formula, space group, system, theory, remark, result
La0.25Sc0.75Pd3, "Pm-3m, cubic", random mixed crystal, DFT-r2SCAN, -, mixing energy per atom (ΔE_mix) 7.4 meV/atom; solid-solution interaction parameter W 0.159 eV per shared site; crystal density 9.81 g cm⁻³; (V − V_Vegard)/V_Vegard 0.2 %
La2Te4SeS, "Amm2, orthorhombic", -, r2SCAN+rVV10, -, interlayer spacing in the crystal 12.72 angstrom; minimum interatomic separation between neighbouring layers 4.31 angstrom
RbTbSe2, "R-3m, rhombohedral", "(10-14) surface plane, outermost layer Se, subsurface RbTb", r2SCAN+rVV10, 4f levels left out, mean tensile surface stress (τ11 + τ22)/2 0.5 N/m
Cd2SnGeP4, "I-4, tetragonal", "Er_Cd, site 2c at 0 0.5 0.25", DFT-HSE06, 4f levels left out, (0/+) level relative to the valence band maximum 1.40 eV; (0/+) level's depth below the conduction band minimum 0.00 eV
LaSc0.125Lu0.875O3, "Pnma, orthorhombic", random mixed crystal, DFT-r2SCAN, -, mixing energy per atom (ΔE_mix) 3.2 meV/atom; solid-solution interaction parameter W 0.144 eV per shared site; crystal density 7.93 g cm⁻³; (V − V_Vegard)/V_Vegard 0.1 %
Ag2HgSiS4, Pmn21, S on Si's site, DFT-HSE06, -, (+/2+) level relative to the valence band maximum 0.51 eV; (+/2+) level's depth below the conduction band minimum 1.14 eV; (0/+) level relative to the valence band maximum 0.72 eV; (0/+) level's depth below the conduction band minimum 0.94 eV
Na2S2O3, P21/c, "F on O's site, site 4e at 0.16 0.7 0.12", r2SCAN with HSE06 band edges, -, (−/0) level relative to the valence band maximum 2.95 eV; (−/0) level's depth below the conduction band minimum 2.74 eV
tysonite-type bismuth(III) fluoride, -, "(10-11) surface plane, outermost layer F, subsurface a half-occupied layer of F, a half-occupied layer of F and Bi", DFT-r2SCAN, -, E − E_VBM of occupied surface states 0.23 eV; offset of the empty surface band minimum below the bulk CBM 0.20 eV; mean tensile surface stress (τ11 + τ22)/2 -0.2 N/m
Hf2Pd2InSb, "I-42d, tetragonal", "(101) surface plane, outermost layer a half-occupied layer of Pd, subsurface HfSb, from the bulk band edges", DFT-r2SCAN, -, CBM depth below vacuum 3.7 eV
calcium difluoride, "Fm-3m, cubic", "C_i migration, fluorite-type, -2 charge state, unpaired electrons: 2", DFT-r2SCAN, "In r2SCAN a form with the displaced host atom further from the guest, or the host further rearranged, lies up to 0.3 eV below the lowest compact form", barrier to migration along the (1 1 1) plane 0.56 eV; 3D migration energy Em (upper bound) 0.71 eV
hafnium(IV) oxide, "Pca21, orthorhombic", "Br_i migration, polar orthorhombic, -1 charge state", DFT-HSE06, "In r2SCAN a form with the displaced host atom further from the guest, or the host further rearranged, lies up to 0.3 eV below the lowest compact form", migration energy along [0 0 1] 1.06 eV
Bi2Si3O9, "P63/m, hexagonal", "(10-11) surface plane, outermost layer SiO, subsurface O, from the bulk band edges", DFT-HSE06, -, ionisation energy 6.5 eV
alpha-Al2O3, R-3c, V on Al's site, DFT-HSE06, -, "E_ZPL (hole capture, initial charge -1) 5.05 eV; relaxation energy for hole capture in charge state -1 1.11 eV; mean phonon energy ħω for hole capture at q = -1 93 meV; lower bound on the electron–phonon coupling strength (Huang–Rhys S) for hole capture at defect charge -1 11.9; classical activation barrier to radiationless hole capture at a centre of charge -1 3.48 eV; free-to-bound emission peak (radiative hole capture, initial q = -1) 3.94 eV"
anti-K2NiF4-type Ba4Sb2O, -, "(103) surface plane, outermost layer a half-occupied layer of Ba, subsurface Sb", r2SCAN+rVV10, -, surface energy per unit area 0.6 J/m2
zinc-blende CdTe, F-43m, interstitial Cd, DD-RSH-CAM, further charges may be stable, (+/2+) level relative to the valence band maximum 1.61 eV; (+/2+) level's depth below the conduction band minimum 0.36 eV; (0/+) level relative to the valence band maximum 1.71 eV; (0/+) level's depth below the conduction band minimum 0.26 eV
Au2O(SeO3)2, "Pba2, orthorhombic", "F_O, site 2a at 0 0 0.69, in equilibrium with the phases into which the crystal would decompose", r2SCAN+rVV10 with HSE06 band edges, further charges may be stable, formation energy for EF in the middle of the band gap 0.56 eV
Bi2S6O21, P-1, "O vacancy, site 2i at 0.27 0.72 0.44", DFT-HSE06, -, (0/2+) level relative to the valence band maximum 1.85 eV; (0/2+) level's depth below the conduction band minimum 4.17 eV
ordered Sr0.2Ca0.8O, "C2/m, monoclinic", Li_Sr, r2SCAN with HSE06 band edges, further charges may be stable, luminescence band width at 300 K for capture of an electron by the defect with charge 0 0.59 eV
BeSnSb2, "I-42d, tetragonal", "(101) surface plane, outermost layer a half-occupied layer of Sb, subsurface Sn", r2SCAN+rVV10, -, surface energy per unit area 0.9 J/m2
yttrium oxysulphate, "C2/c, monoclinic", "(310) surface plane, outermost layer O, subsurface 4 O", DFT-r2SCAN, -, E − E_VBM of occupied surface states 0.37 eV; offset of the empty surface band minimum below the bulk CBM 0.15 eV; mean tensile surface stress (τ11 + τ22)/2 2.0 N/m
chalcopyrite Ga0.5Al0.5N, -, "N_i, in the growth that favours it most", r2SCAN with HSE06 band edges, further charges may be stable, charge-state +3 formation energy (EF at the VB maximum) 3.01 eV; charge-state +2 formation energy (EF at the VB maximum) 3.02 eV; charge-state +1 formation energy (EF at the VB maximum) 3.66 eV; charge-state 0 formation energy (EF at the VB maximum) 5.81 eV; charge-state -1 formation energy (EF at the VB maximum) 9.02 eV
Ca2PO3N, "Pnma, orthorhombic", "(010) surface plane, outermost layer O, subsurface Ca2PON, from the bulk band edges", DFT-HSE06, -, ionisation energy 6.0 eV
ZnSnP14, "Pnma, orthorhombic", "V_P, site 8d at 0.14 0.05 0.12", r2SCAN with HSE06 band edges, further charges may be stable, zero-phonon line (ZPL) for electron capture at q = 0 1.25 eV; Franck–Condon relaxation energy on electron trapping by the 0 charge state 1.05 eV
SnSe0.625S0.375, "Pnma, orthorhombic", random mixed crystal, DFT-HSE06, -, "band gap to the lowest conduction state at the zone centre (Γ) 1.34 eV; separation between the VBM and the conduction-band edge close to wave vector (0, 0.49, 0.12) 1.40 eV; separation between the VBM and the conduction-band edge close to wave vector (0, 0, 0.16) 1.49 eV"
Hg2Cd2ZnSe5, "I-4m2, tetragonal", "(1110) surface plane, outermost layer Hg2Cd2ZnSe5, subsurface Hg2Cd2ZnSe5", r2SCAN+rVV10, -, mean tensile surface stress (τ11 + τ22)/2 0.3 N/m
In6Se7, "P21/m, monoclinic", "(100) surface plane, outermost layer a half-occupied layer of Se, subsurface In, In, In, Se, 2 Se, a half-occupied layer of Se and In", r2SCAN+rVV10, -, mean tensile surface stress (τ11 + τ22)/2 -0.2 N/m
Hf3SiO8, I-42m, "Hf and Si on each other's sites, charge: 0", DFT-r2SCAN, -, energy cost of swapping two nearby atoms 1.77 eV
Ba4La3F17, "P1, triclinic", "Zr_La, site 1a at 0.2 0.89 0.35", r2SCAN with HSE06 band edges, -, "PL FWHM (300 K, hole capture, initial charge 0) 0.79 eV"
breyite (monocalcium silicate), "P-1, triclinic", "V_Si, site 2i at 0.27 0.77 0.98", DFT-HSE06, further charges may be stable, (4−/2−) level relative to the valence band maximum 4.34 eV; (4−/2−) level's depth below the conduction band minimum 2.27 eV
indium gallium zinc oxide, "P2/m, monoclinic", "nearest-neighbor Sn_In–H_i pair, an ordered alloy", DFT-HSE06, -, total magnetic moment in charge state +2 0 μB
Ca3NiMnO6, "R-3c, rhombohedral", "(10-11) surface plane, outermost layer Ca, subsurface O, from the bulk band edges", r2SCAN+U, -, ionisation energy 4.7 eV
EuAgP, "P63/mmc, hexagonal", -, DFT-r2SCAN, -, net spin moment 2.3 μ_B/atom